First-principles data

formula, symmetry, functional, remark, result
"Fm-3m Al(100) grown on Pnma Ir2Si(100), fit 2", -, r2SCAN+rVV10, -, separation work 5.04 J/m^2; minimum distance across the interface d_min 2.39 Å; contact potential difference V_CPD -0.322 eV
Fd-3m Si(100) grown on C2/c Bi2Se3O10(100), -, r2SCAN+rVV10, -, separation work 1.98 J/m^2; minimum distance across the interface d_min 1.64 Å; interfacial dipole shift -0.684 eV
P6422 TaSi2(0001) grown on P42/ncm AuI(001), -, r2SCAN+rVV10, this method failed a lab check: work of separation, separation work 0.637 J/m^2
R-3m MgCN2(11-20) grown on R3m GeTe(11-20), -, r2SCAN+rVV10, -, separation work 0.553 J/m^2; minimum distance across the interface d_min 2.09 Å; interfacial dipole shift -1.12 eV
Fm-3m MgO(100) grown on R-3m Cs2O(0001), -, r2SCAN+rVV10, -, separation work 0.245 J/m^2; minimum distance across the interface d_min 3.66 Å; interfacial dipole shift 0.222 eV
Fm-3m ScS(100) on Im-3m Na(100), -, r2SCAN+rVV10, -, separation work 0.462 J/m^2; minimum distance across the interface d_min 2.80 Å; contact potential difference V_CPD 0.0290 eV
I-42d ZnGeAs2(101) with a R-3 CaSnO3(01-12) overlayer, -, r2SCAN+rVV10 with HSE06 band edges, -, valence band offset Ev(film) − Ev(substrate) -3.19 eV; conduction band offset Ec(film) − Ec(substrate) 0.587 eV
Sc3SnN, Pm-3m, DFT (r2SCAN), -, mean atomic volume 17.6 Å3/atom
GaBiGe7O18, P42nm, DFT (r2SCAN), -, shear modulus of elasticity 126 GPa; E 319 GPa
Ni2Si on Si(111), -, DFT (r2SCAN), -, specific interfacial energy 0.511 J/m^2
Sc2B2O, Amm2, DFT (r2SCAN), -, calculated band gap 0.00 eV
P4/mmm FePt(001) on F-43m BeS(110), -, r2SCAN+rVV10, this method failed a lab check: work of separation, separation work 1.48 J/m^2
1L-arsenene on an Ag(100) electrode, -, r2SCAN+rVV10 with HSE06 band edges, "this method failed a lab check: a barrier's change between two contacts, against spectra", n-SBH 0.536 eV; p-SBH 1.57 eV
P-31m Ta2N(10-10)/P42/nmc ZrO2(001) Schottky contact, -, r2SCAN+rVV10 with HSE06 band edges, this method failed a lab check: a barrier's change between two metals on one substrate, n-SBH 1.44 eV; p-SBH 4.25 eV
P63mc CdS(10-10) grown on P63/m PrBr3(10-10), -, r2SCAN+rVV10, -, separation work 0.253 J/m^2; minimum distance across the interface d_min 2.91 Å; interfacial dipole shift 0.0289 eV
Ba3Cd2Sb2F4, I4/mmm, r2SCAN+rVV10, -, bulk modulus B 49 GPa